We ran r2SCAN meta-GGA on Mo$_3$V$_5$ in Cmmm and found that its stiffness matrix element C$_{44}$ is 21.8 GPa, its stiffness matrix element C$_{55}$ is 57.6 GPa and its stiffness matrix element C$_{66}$ is 103 GPa. When Ga$_2$CoCa in R$\bar{3}$m is calculated with r2SCAN meta-GGA, the magnetic moment is 0.0 μ_B/atom. We ran r2SCAN shifted to the HSE06 gap on stannite SnFeCu$_2$S$_4$ and found that its calculated absorption onset relative to the band gap is 0.05 eV, its direct-transition absorption onset at α = 10 × 10⁴ cm⁻¹ is 1.94 eV, its α$_{direct}$ at λ = 589 nm is 20 per μm and its η$_{max}$ of an ideal 0.5 μm thick solar cell (direct transitions only) is 29.9 %. When GaMgCa in P$\bar{6}$2m is calculated with r2SCAN meta-GGA, the plasma energy is 4.10 eV, the root-mean-square Fermi velocity is 5.15 ×10⁵ m/s, the λ × ρ$_0$ is 16.1 ×10⁻¹⁶ Ω m², the ω$_p$,min is 3.30 eV, the highest plasma frequency ω$_p$ in any direction is 5.36 eV and the resistivity × MFP along the best axis is 10.6 ×10⁻¹⁶ Ω m². When Ir$_2$TiScCa in I$\bar{4}$m2 is calculated with r2SCAN meta-GGA, the Fermi-level DOS projected onto Ca 3d orbitals (per eV per Ca atom) is 0.25, the Fermi-level DOS projected onto Sc 3d orbitals (per eV per Sc atom) is 0.39, the Fermi-level DOS projected onto Ti 3d orbitals (per eV per Ti atom) is 0.92 and the Fermi-level DOS projected onto Ir 5d orbitals (per eV per Ir atom) is 0.19. When Sr3La3MgTe8 in R-3m is calculated with r2SCAN+rVV10, the average Bader volume of Sr is 20.5 Å3, the average Bader volume of La is 24.1 Å3, the average Bader volume of Mg is 7.4 Å3 and the average Bader volume of Te is 50.7 Å3. When SnFe$_3$Ti$_2$ in P6$_3$/mmc is calculated with r2SCAN meta-GGA, the average Bader volume of Ti is 11.8 Å3, the average Bader volume of Fe is 15.0 Å3 and the average Bader volume of Sn is 21.1 Å3. When AuPd$_3$La$_3$ in C2/m is calculated with r2SCAN meta-GGA, the heat of formation is -0.8 eV/atom. When La2ScPt7P3 in I-4m2 is calculated with r2SCAN meta-GGA, the σ$_{abs}$/V for a small spherical nanoparticle in water at λ = 400–700 nm is 14 μm²/μm³ and the σ$_{abs}$/V for a small spherical nanoparticle in water at λ = 700–1350 nm is 4.3 μm²/μm³. We ran r2SCAN meta-GGA on AgTi$_3$ in Pm$\bar{3}$n and found that its DOS at the Fermi level is 1.05 per eV per atom. We ran r2SCAN+rVV10 on Hg$_3$Cs$_2$I$_8$ in Cm and found that its Hg–I nearest-neighbor distance is 2.71 Å and its Cs–I nearest-neighbor distance is 3.85 Å. When MgSe in I4/m is calculated with r2SCAN+rVV10, the m* of holes parallel to the (001) plane is 2.9 m_e and the c-axis hole mass m$_h$,c is 0.86 m_e. We ran r2SCAN+rVV10 on VNaRb$_2$Se$_4$ in Fddd and found that its EFG tensor eigenvalue V$_{zz}$ for Se is 4.58 ×10²¹ V/m² and its asymmetry parameter η of the Se EFG tensor is 0.20. We ran r2SCAN meta-GGA on C$_{15}$H$_{16}$N$_2$O$_5$S in P$\bar{1}$ and found that its band gap E$_g$ neglecting spin-orbit coupling (r2SCAN) is 3.47 eV. When In$_2$Rh$_6$C in P4/mmm is calculated with r2SCAN meta-GGA, the spectral width of the hyperbolic regime is 0.00 eV and the interband ε$_2$ averaged over 800–2500 nm is 42. We ran r2SCAN+rVV10 on ScHgTlBr$_6$ in P312 and found that its number of electrons in occupied 6s states per Tl atom is 2.0, its occupied Tl 6s band center relative to the valence band maximum is -3.39 eV, its number of electrons in occupied 6p states per Tl atom is 0.8, its number of electrons in occupied 5d states per Hg atom is 10, its occupied Hg 5d band center relative to the valence band maximum is -5.86 eV and its number of electrons in occupied 3d states per Sc atom is 1.5.